## Ti3Sn (space group Pm-3m)
r²SCAN results
near-Fermi-level density of states (DOS, window half-width ≈ 0.2 eV): 1.265 states/eV per atom
average Fermi velocity: 2.162 10⁵ m/s

## RuP (space group Cmcm)
HSE results
near-Fermi-level density of states (DOS, window half-width ≈ 0.2 eV): 0.341 states/eV per atom
average Fermi velocity: 6.874 10⁵ m/s

## Sr2Pt3Sn (space group R-3m, rhombohedral), cell parameters taken from Sr2Rh3Sn
r2SCAN+D3(BJ)-ATM+SOC results
near-Fermi-level density of states (DOS, window half-width ≈ 0.2 eV): 0.468 states/eV per atom

## CuCoZnGa (space group F-43m, cubic)
HSE results
near-Fermi-level density of states (DOS, window half-width ≈ 0.2 eV): 0.195 states/eV per atom
spin polarisation near the Fermi level: -11.36 %
maximum atom-resolved spin moment: 1.847 Bohr magnetons

## ZrPdGeSi (space group Pmn21, orthorhombic), cell parameters taken from ZrNiGeSi
HSE12s results
near-Fermi-level density of states (DOS, window half-width ≈ 0.2 eV): 0.200 states/eV per atom

## orthorhombic OsB2 (space group Pmmn), +2% biaxial strain in the (001) plane, other dimensions held
HSEsol results
near-Fermi-level density of states (DOS, window half-width ≈ 0.2 eV): 0.132 states/eV per atom
energy difference ΔE with respect to the unstrained lattice: 17.38 meV/atom
half-trace of the in-plane stress tensor (compression negative): 14.83 GPa

## ordered In0.75Al0.25Bi (space group R3m, rhombohedral)
r2SCAN+SOC results
near-Fermi-level density of states (DOS, window half-width ≈ 0.2 eV): 0.076 states/eV per atom

## Ag2CuGeS4 (space group I-4, tetragonal)
r2SCAN+SOC results
near-Fermi-level density of states (DOS, window half-width ≈ 0.2 eV): 0.724 states/eV per atom

## CdSn3TeSSe2 (space group Amm2, orthorhombic)
GGA-PBEsol results
near-Fermi-level density of states (DOS, window half-width ≈ 0.2 eV): 0.118 states/eV per atom

## Mn3Mo (space group Immm)
optB86b-vdW results
near-Fermi-level density of states (DOS, window half-width ≈ 0.2 eV): 1.328 states/eV per atom
average Fermi velocity: 2.536 10⁵ m/s
spin polarisation near the Fermi level: 43.62 %
maximum atom-resolved spin moment: 1.523 Bohr magnetons

## Pt2CdAl (space group P4/mmm, tetragonal)
LDA (VWN)+SOC results
near-Fermi-level density of states (DOS, window half-width ≈ 0.2 eV): 0.344 states/eV per atom

## ZrTiMoLi (space group F-43m)
HSE results
near-Fermi-level density of states (DOS, window half-width ≈ 0.2 eV): 0.564 states/eV per atom
average Fermi velocity: 4.339 10⁵ m/s

## ZnSbP (space group I212121, orthorhombic), cell parameters taken from ZnAsP
LDA results
near-Fermi-level density of states (DOS, window half-width ≈ 0.2 eV): 0.012 states/eV per atom

## MgAl (space group P4/mmm, tetragonal)
AM05 results
near-Fermi-level density of states (DOS, window half-width ≈ 0.2 eV): 0.405 states/eV per atom
average Fermi velocity: 11.68 10⁵ m/s

## Mo2SiC (space group Imm2, orthorhombic)
OFR2 results
near-Fermi-level density of states (DOS, window half-width ≈ 0.2 eV): 0.550 states/eV per atom
average Fermi velocity: 3.860 10⁵ m/s

## TaRuCo (space group P63/mmc, hexagonal), uniaxial [0001] strain of +3%, laterally clamped
MS2 results
near-Fermi-level density of states (DOS, window half-width ≈ 0.2 eV): 0.583 states/eV per atom